Simulation summary

crystal, space group, theory, N(EF) [per eV per atom]
ZrTaRh2, Amm2, DFT (r2SCAN), 0.70
ScZn2In, Ama2, DFT (r2SCAN), 0.36
CrPt9Sn2, P4/mmm, DFT (r2SCAN), 0.94
CuAg6Zn5, Immm, DFT (r2SCAN), 0.26
ZrAu5, C2/m, DFT (r2SCAN), 0.43
LaRhCuZn, R3m, DFT (r2SCAN), 0.46
AuCu3-type UIn3, -, DFT (r2SCAN), 0.46
TaPd6Ga, P4/mmm, DFT (r2SCAN), 0.14
Zr2SnGeTe2, P-4m2, DFT (r2SCAN), 0.16
Cu2AgAl, Pmmn, DFT (r2SCAN), 0.31
Cu5ZnGe, C2/c, DFT (r2SCAN), 0.26
PuI2, P6_3mc, r2SCAN+rVV10, 0.62
Mn2Co3Zn, Cmmm, DFT (r2SCAN), 0.74
Li3Pu3VS8, R-3m, DFT (r2SCAN), 0.49
Sc2AuAlC, P4/mmm, DFT (r2SCAN), 0.53
WPt5Zn4, P4/mmm, DFT (r2SCAN), 0.28
La6IrPt2N, P2_1/c, DFT (r2SCAN), 0.83
Rh3ZnIn3, R-3m, DFT (r2SCAN), 0.39
Ti3Rh2Zn3, P-62m, DFT (r2SCAN), 0.59
La3IrGa3Si2, P-62m, DFT (r2SCAN), 0.27
Mg2Pd2Si, C2/c, DFT (r2SCAN), 0.31
Y4SnTe2S, Imma, r2SCAN+rVV10, 0.38
Ca6Ni2In, Immm, DFT (r2SCAN), 0.57
NiNb3S6, P6322, DFT (r2SCAN), 0.37
MgAgGa4, P2/m, DFT (r2SCAN), 0.31
Sc6CrSb2, P-62m, DFT (r2SCAN), 0.28
HfPtAl, P-62c, DFT (r2SCAN), 0.56
YPt3B, P2_1/m, DFT (r2SCAN), 0.24
GdNi12B6, Cmc21, DFT (r2SCAN), 0.44
Sr2Pd2ZnGa, Ibam, DFT (r2SCAN), 0.54
YIr2Ga5, Immm, DFT (r2SCAN), 0.38
Ca2Pd3CuSb4, P-4m2, DFT (r2SCAN), 0.35